bastnaesite La(CO3)F: theory against experiment

Bulk modulus
- experiment: 105 GPa (bastnäsite, single crystal, 298 K, third-order Birch-Murnaghan fit, diamond anvil cell XRD)
- calculated, r²SCAN: 107 GPa